Ti4RuPd (P4/mmm), -3% biaxial strain in the (001) plane by PET-MAD-S 1.6 (machine-learned potential) -> mean atomic volume 15 Å³ per atom
Al3 As1 Ga1 N3 (Pm) by HLE17 -> DOS within ~0.2 eV of E_F 0.078 states/eV per atom
C1 N2 Nb1 Ti2 (Amm2) by optB86b-vdW -> calculated E_gap 0.0 eV
Pb4 S1 Se2 Te1 (P2/m), -0.8% biaxial strain in the (001) plane by DFT (r2SCAN) -> lowest ω_opt(Γ) (< 0 if imaginary) -51.53 cm⁻¹